Simulation summary

r²SCAN gives Pd8Ge2Bi in C2/m, no. 12 a shear elastic modulus of 35.4 GPa, a Young's modulus E of 97.7 GPa, a Poisson's ratio of 0.38, a mass density of 11.3 g cm⁻³, a B of 132 GPa and a Ranganathan–Ostoja-Starzewski anisotropy index of 1.4.
r2SCAN+rVV10 predicts that C4H10O in P1 has a mean Bader basin volume V_Bader of C of 8.3 Å^3, a mean Bader basin volume V_Bader of H of 6.1 Å^3 and a mean Bader basin volume V_Bader of O of 16.1 Å^3.